DFT results

monoclinic ZrO2 (P21/c), Al on Zr's site next to interstitial H, charge -1, spin 1/2, about C1 symmetry, nucleus: Zr with 7 O at 2.08 to 2.25 Å, 3.31 Å from the atom with the most spin; PBEsol on HSE06 geometries (remark: hardly checked against measurements for such a metal; this charge is never the stable one; much of the isotropic part may be the PAW potential's error; the isotropic part is numerically unsure by about 3 MHz; the orbital term is left out, and may be large; the isotropic part lacks core polarization); isotropic ⁹¹Zr hyperfine coupling a 18.8 MHz
HZO (HfZrO4) (Pc, No. 7), complex of an aluminum-on-zirconium substitution and a lanthanum-on-zirconium substitution, polar orthorhombic phase, Hf and Zr in alternate (001) planes, charge -1, spin 1/2, about C1 symmetry, nucleus: Zr with 7 O at 2.06 to 2.22 Å, 2.15 Å from the atom with the most spin; PBEsol on HSE06 geometries (remark: this charge is never the stable one; the isotropic part is numerically unsure by about 3 MHz; the isotropic part lacks core polarization); isotropic ⁹¹Zr hyperfine coupling a 6.10 MHz